Compound	Space group	System	Theory	Remark	Surface energy [J m-2]
strontium niobium oxide Sr$_6$Nb$_2$O$_{11}$	#1	(011) surface	r2SCAN+rVV10	-	1.17
titanium molybdenum boride Ti$_3$Mo$_3$B$_4$	#38	(122) surface	r²SCAN	-	3.06
HgZnTeSe(01-18) surface	#160	-	r2SCAN+rVV10	-	0.39
copper scandium selenide CuScSe$_2$	#12	(100) surface	r²SCAN	-	0.33
Ga$_2$BAs$_3$O$_{12}$(10-12) surface	#176	-	r²SCAN	-	0.87
Cu$_3$SbS$_3$(011) surface	#19	-	r2SCAN+rVV10	-	0.51
Au2TeS2	C2/m	(112) surface	r2SCAN+rVV10	perhaps lowered by a distortion	0.26
cheremnykhite (Pb$_3$Zn$_3$V$_2$TeO$_{14}$)	-	(10-10) surface	r²SCAN	-	0.41
KMnTe2	I-4m2	(112) surface	r²SCAN	-	0.21
HfAl	P4/mmm	(001) surface	r²SCAN	-	2.16
intermetallic MgAuGa(20-21) surface	#189	-	r²SCAN	-	0.96
lithium copper nitride Li$_7$Cu$_2$N$_3$	#166	(11-20) surface	r2SCAN+rVV10	-	0.65
CuGePS(01-12) surface	#160	-	r²SCAN	-	0.71
intermetallic Ti$_5$CuBi$_3$(0001) surface	#193	-	r²SCAN	-	1.16
magnesium beryllium telluride MgBeTe$_2$	#122	(001) surface	r²SCAN	-	0.56
intermetallic Fe$_3$Co(100) surface	#123	-	r²SCAN	-	2.66